First-principles data

We ran PBE on tetragonal Pb5STe4 (I4/mmm) ((001)-plane biaxial strain: +1.5%) and found that its computed electronic band gap is 0.6 eV. When HfSnO4 (R-3m) is calculated with LAK, the computed electronic band gap is 3.1 eV. We ran HSE06@PBE on Cd2ZnTe3 (Imm2) (-3% biaxial strain in the (010) plane, other dimensions held) and found that its computed electronic band gap is 1.7 eV. Measurements on TiHfO4 (orthorhombic, Pbcn) find an optical gap of 3.42 eV (film, as deposited, indirect allowed transition, XPS Hf:Ti 0.48:0.52, optical absorption). We ran PBEsol on orthorhombic TiHfO4 (Pmc21) and found that its computed electronic band gap is 2.8 eV. When orthorhombic Zn2CaNSb (Pmmm) (pressurized to 1.5 GPa) is calculated with PBEsol, the computed electronic band gap is 0.0 eV. Experiment gives Si0.5Ge0.5 (alloy, amorphous) an optical gap of 1.43 eV (film, hydrogenated a-Si,Ge:H, about 50 at.% Ge, magnetron sputtered, Tauc plot). When zinc-blende SiGe ((001)-plane biaxial strain: +1.6%) is calculated with GW (G₀W₀@PBE), the computed electronic band gap is 0.7 eV. When monoclinic ScLuSi2O7 (C2) (pressurized to 4 GPa) is calculated with mBJ, the computed electronic band gap is 6.1 eV. We ran PBE on a sheet of SnBrI (on the lattice of PbBrI) and found that its computed electronic band gap is 2.1 eV. We ran LDA on orthorhombic PbCd2BeSe4 (Pmm2) (keeping the BeCd2HgSe4 lattice) and found that its computed electronic band gap is 0.6 eV. When CrFeGa2 (P4/mmm) (+2.4% uniaxial strain along [110]) is calculated with PBE, the computed electronic band gap is 0.0 eV. We ran HSE03 on tetragonal TeSe2 (P43212) (remark: doubtful: the step to a band edge, which was taken from another method's bands, may not hold here) and found that its computed electronic band gap is 0.9 eV. When orthorhombic Zr2LaRbO6 (Amm2) ((001)-plane biaxial strain: +1.6%) is calculated with PBE, the computed electronic band gap is 3.2 eV.